Calculated properties

Task: estimate the PBEsol on rescaled r²SCAN geometries result for the O-O pair (interstitial O) in Rh (Fm-3m) (108-site supercell, 2.23 Å apart, sharing 2 host neighbours, each O beside 4 Rh) (remark: not checked against measurements; the interaction reaches far, so further shells and periodic images may matter).
Answer: binding energy (positive for attraction) -0.210 eV

Task: estimate the r²SCAN result for interstitial O paired with Mo substituting for Al in tetragonal CuAl₂ (I4/mcm) (θ phase structure, 96-site supercell, 3.68 Å apart, sharing 1 host neighbour, O beside 4 Al) (remark: not checked against measurements; the interaction reaches far, so further shells and periodic images may matter).
Answer: binding energy (positive for attraction) 0.259 eV

Task: estimate the r²SCAN result for the Si-Si pair (Si on Cu's site) in Cu (Fm-3m) (108-site supercell, 3.66 Å apart, on lattice sites 3.57 Å apart, sharing 4 host neighbours) (remark: this method missed its lab check on indium's pairs in Cu and Ag; may not be converged with the k-mesh).
Answer: binding energy (positive for attraction) -0.030 eV

Task: estimate the rev-vdW-DF2 on r²SCAN+rVV10 geometries result for lone Ti adatom on a suspended 1H-MoS₂ sheet, one layer thick, with a 21.8° tilt boundary of pentagons and heptagons with S-S bonds (remark: the same calculation in r2SCAN+rVV10 missed its lab check).
Answer: depth of the deepest binding site below the free-atom energy (positive if bound) 7.43 eV and energy of the most strongly bound site measured from the adatom state on the pristine sheet -4.71 eV

Q: What does RPBE on rescaled r²SCAN geometries give for the C-C pair (interstitial C) in Ru (P63/mmc) (96-site supercell, 3.51 Å apart, sharing 1 host neighbour, each C beside 6 Ru) (remark: not checked against measurements; may not be converged with the cell's size)?
A: The binding energy (positive for attraction) is -0.054 eV.

Q: What does RPBE on r²SCAN+rVV10 geometries give for one Re atom on free-standing monolayer 1H-WSe2 with two Se vacancies, one in each face and as close as they can be (remark: the same calculation in r2SCAN+rVV10 missed its lab check; a second code binds it more weakly)?
A: The depth of the deepest binding site below the free-atom energy (positive if bound) is 3.50 eV and the transition-state energy for penetration relative to the free atom is -2.08 eV.

Q: What does r²SCAN give for the Al-F complex (substitutional Al and off-center substitutional F on two Mo sites) in cubic Mo (Im-3m) (108-site supercell, pair separation 2.45 Å, lattice-site separation 2.73 Å, 1 common host neighbor, F coordinated by 4 Mo) (remark: this method missed its lab check on indium's pairs in Cu and Ag; may include binding to the vacancy beside F)?
A: The binding energy (positive for attraction) is 0.236 eV.

Q: What does r²SCAN+rVV10 on rev-vdW-DF2 geometries give for isolated Rh atom on defective free-standing ML 1H-NbS₂ (one V_S, upper S sublayer) (remark: this method missed its lab check; noisy, as this method makes the sheet falsely magnetic)?
A: The depth of the deepest binding site below the free-atom energy (positive if bound) is 5.08 eV, the transition-state energy for penetration relative to the free atom is -3.26 eV, the energy of the most strongly bound site measured from the adatom state on the pristine sheet is -0.96 eV and the relative energy of the pass-through transition state (zero: adatom on pristine sheet) is 0.86 eV.